Calculated properties

Crystal, Case, Theory, Remark, Result
O vacancy in the vicinity of the a-Al2O3/a-HfO2 interface, "0.9 Å deep in the a-Al2O3 layer measured from interface 1, bonded to 2 Al and 1 Hf", r²SCAN, one site in one model; a metastable level in HSE06; the same calculation in HSE06 missed its lab check, "Et − Ev (+1/0), a-HfO2 2.66 eV"
"O-deficient site (V_O) with 2 H added, close to the a-HfO2/a-SiO2 interface", "a-SiO2 side of interface 1, d = 1.5 Å", HSE, one site in one model; a metastable level; this method missed its lab check, "Et − Ev (+2/+1), a-HfO2 4.25 eV"